Calculated properties

According to r2SCAN with HSE06's shift, amorphous Zn60Si20W20 oxide (remark: a learned potential made the glass) has a calculated optical band gap E_g from the Tauc plot of 4.12 eV and a real part of the refractive index at 633 nm of 1.876.

At the r2SCAN with HSE06's shift level, glassy SiO2–B2O3–P2O5 (66.7 mol% SiO2, 26.7 mol% B2O3, 6.7 mol% P2O5) (remark: a learned potential made the glass) shows a calculated optical band gap E_g from the Tauc plot of 7.90 eV and a real part of the refractive index at 633 nm of 1.467.

According to r2SCAN with HSE06's shift, glassy B2O3–Al2O3–SiO2 (34.4 mol% B2O3, 25.6 mol% Al2O3, 40 mol% SiO2) (remark: a learned potential made the glass) has a calculated optical band gap E_g from the Tauc plot of 7.09 eV and a real part of the refractive index at 633 nm of 1.503.

At the r2SCAN with HSE06's shift level, amorphous Ta63Al25W7Zr5 oxide (remark: a learned potential made the glass) shows a calculated optical band gap E_g from the Tauc plot of 4.51 eV and a real part of the refractive index at 633 nm of 2.018.

According to r2SCAN with HSE06's shift, glassy Al2O3–TeO2 (10.5 mol% Al2O3, 89.5 mol% TeO2) (remark: a learned potential made the glass) has a calculated optical band gap E_g from the Tauc plot of 3.61 eV and a real part of the refractive index at 633 nm of 2.080.

At the r2SCAN with HSE06's shift level, amorphous Si90B10 oxynitride with 27% N (remark: a learned potential made the glass) shows a calculated optical band gap E_g from the Tauc plot of 5.76 eV and a real part of the refractive index at 633 nm of 1.582.

At the r2SCAN with HSE06's shift level, glassy Ge18Te82 (at.%) (remark: a learned potential made the glass; this method failed a lab check: Tauc gap, between like materials) shows a calculated optical band gap E_g from the Tauc plot of 0.605 eV.

At the r2SCAN with HSE06's shift level, amorphous Si95Al5 oxynitride with 44% N (remark: a learned potential made the glass) shows a calculated optical band gap E_g from the Tauc plot of 5.00 eV and a real part of the refractive index at 633 nm of 1.725.

At the r2SCAN with HSE06's shift level, glassy HfO2–Lu2O3–SiO2 (62.1 mol% HfO2, 24.2 mol% Lu2O3, 13.7 mol% SiO2) (remark: a learned potential made the glass) shows a calculated optical band gap E_g from the Tauc plot of 5.61 eV and a real part of the refractive index at 633 nm of 1.995.

According to r2SCAN with HSE06's shift, amorphous P11Se89 (remark: a learned potential made the glass; this method failed a lab check: Tauc gap, between like materials) has a calculated optical band gap E_g from the Tauc plot of 1.55 eV.

At the r2SCAN with HSE06's shift level, amorphous Si6Se94 (remark: a learned potential made the glass; this method failed a lab check: Tauc gap, between like materials) shows a calculated optical band gap E_g from the Tauc plot of 1.51 eV.

At the r2SCAN with HSE06's shift level, glassy Si7Sb32Te61 (at.%) (remark: a learned potential made the glass; this method failed a lab check: Tauc gap, between like materials) shows a calculated optical band gap E_g from the Tauc plot of 0.794 eV.

At the r2SCAN with HSE06's shift level, glassy SiO2-TiO2 (molar ratio 75:25) (remark: a learned potential made the glass) shows a calculated optical band gap E_g from the Tauc plot of 4.95 eV and a real part of the refractive index at 633 nm of 1.623.

According to r2SCAN with HSE06's shift, glassy ZnO–SiO2–WO3 (51 mol% ZnO, 30 mol% SiO2, 19 mol% WO3) (remark: a learned potential made the glass) has a calculated optical band gap E_g from the Tauc plot of 4.45 eV and a real part of the refractive index at 633 nm of 1.789.

According to r2SCAN with HSE06's shift, glassy Ge32Te30S38 (at.%) (remark: a learned potential made the glass; this method failed a lab check: Tauc gap, between like materials) has a calculated optical band gap E_g from the Tauc plot of 0.886 eV.

At the r2SCAN with HSE06's shift level, amorphous Ti73Bi19W8 oxide (remark: a learned potential made the glass) shows a calculated optical band gap E_g from the Tauc plot of 3.84 eV and a real part of the refractive index at 633 nm of 2.389.

According to r2SCAN with HSE06's shift, glassy Si0.64B0.36O1.46N0.24 (remark: a learned potential made the glass) has a calculated optical band gap E_g from the Tauc plot of 6.29 eV and a real part of the refractive index at 633 nm of 1.516.

At the r2SCAN with HSE06's shift level, glassy Si0.68Ca0.2B0.12O0.54N0.8 (remark: a learned potential made the glass) shows a calculated optical band gap E_g from the Tauc plot of 4.80 eV and a real part of the refractive index at 633 nm of 1.844.

According to r2SCAN with HSE06's shift, glassy TiO2–Bi2O3 (88.9 mol% TiO2, 11.1 mol% Bi2O3) (remark: a learned potential made the glass) has a calculated optical band gap E_g from the Tauc plot of 3.77 eV and a real part of the refractive index at 633 nm of 2.448.

At the r2SCAN with HSE06's shift level, glassy Ta2O5–Bi2O3–TeO2 (44.1 mol% Ta2O5, 25.4 mol% Bi2O3, 30.5 mol% TeO2) (remark: a learned potential made the glass) shows a calculated optical band gap E_g from the Tauc plot of 4.06 eV and a real part of the refractive index at 633 nm of 2.161.

According to r2SCAN with HSE06's shift, amorphous Si63Mg37 oxynitride with 27% N (remark: a learned potential made the glass) has a calculated optical band gap E_g from the Tauc plot of 5.41 eV and a real part of the refractive index at 633 nm of 1.713.

According to r2SCAN with HSE06's shift, glassy SiO2–K2O–P2O5 (75.8 mol% SiO2, 18.6 mol% K2O, 5.6 mol% P2O5) (remark: a learned potential made the glass) has a calculated optical band gap E_g from the Tauc plot of 6.42 eV and a real part of the refractive index at 633 nm of 1.470.

At the r2SCAN with HSE06's shift level, glassy Ge15Si15Te57Se13 (at.%) (remark: a learned potential made the glass; this method failed a lab check: Tauc gap, between like materials) shows a calculated optical band gap E_g from the Tauc plot of 0.909 eV.

At the r2SCAN with HSE06's shift level, glassy TiO2–PbO–BaO (50 mol% TiO2, 40 mol% PbO, 10 mol% BaO) (remark: a learned potential made the glass) shows a calculated optical band gap E_g from the Tauc plot of 3.55 eV and a real part of the refractive index at 633 nm of 2.324.

At the r2SCAN with HSE06's shift level, glassy Ge44As6Sb20Te30 (at.%) (remark: a learned potential made the glass; this method failed a lab check: Tauc gap, between like materials) shows a calculated optical band gap E_g from the Tauc plot of 0.313 eV.

According to r2SCAN with HSE06's shift, glassy SiO2–P2O5–CaO (75.4 mol% SiO2, 9.3 mol% P2O5, 15.3 mol% CaO) (remark: a learned potential made the glass) has a calculated optical band gap E_g from the Tauc plot of 7.11 eV and a real part of the refractive index at 633 nm of 1.515.

According to r2SCAN with HSE06's shift, glassy SiO2–B2O3–P2O5 (70.1 mol% SiO2, 20.1 mol% B2O3, 9.7 mol% P2O5) (remark: a learned potential made the glass) has a calculated optical band gap E_g from the Tauc plot of 8.01 eV and a real part of the refractive index at 633 nm of 1.475.

At the r2SCAN with HSE06's shift level, glassy Ge35Te50S15 (at.%) (remark: a learned potential made the glass; this method failed a lab check: Tauc gap, between like materials) shows a calculated optical band gap E_g from the Tauc plot of 0.719 eV.

At the r2SCAN with HSE06's shift level, glassy SiO0.11N1.26 (remark: a learned potential made the glass) shows a calculated optical band gap E_g from the Tauc plot of 4.69 eV and a real part of the refractive index at 633 nm of 2.020.

At the r2SCAN with HSE06's shift level, glassy Bi2O3–Ta2O5–ZrO2 (43.1 mol% Bi2O3, 29.3 mol% Ta2O5, 27.6 mol% ZrO2) (remark: a learned potential made the glass) shows a calculated optical band gap E_g from the Tauc plot of 3.62 eV and a real part of the refractive index at 633 nm of 2.271.

According to r2SCAN with HSE06's shift, amorphous B68Y17P15 oxide (remark: a learned potential made the glass) has a calculated optical band gap E_g from the Tauc plot of 7.06 eV and a real part of the refractive index at 633 nm of 1.602.

According to r2SCAN with HSE06's shift, glassy La2O3–TiO2–SrO (44.9 mol% La2O3, 37.7 mol% TiO2, 17.4 mol% SrO) (remark: a learned potential made the glass) has a calculated optical band gap E_g from the Tauc plot of 4.76 eV and a real part of the refractive index at 633 nm of 2.071.